{"formula": "polar orthorhombic (Pca21) HfO2 with Al on 3.12% of the cation sites and V on 3.12% of the cation sites", "case": "fully relaxed, one Hf30AlVO64 SQS, uniform shift-across (SA) switching path through Pbcm, O passing through the cation planes", "xc": "r²SCAN+rVV10", "remark": "this method missed its lab check; real films switch at far lower fields", "intrinsic coercive field from the path's steepest slope (forward) [MV/cm]": 15.3, "intrinsic coercive field from the path's steepest slope (backward) [MV/cm]": 15.9}
{"formula": "vapor-phase ligand metathesis of BBr(CH3)2 with Al(CH3)3 giving B(CH3)3 and Al(CH3)2Br", "xc": "CCSD(T)//ωB97X-D3(BJ)", "remark": "not checked against measurements", "reaction enthalpy at 298 K [kJ/mol]": -83.7}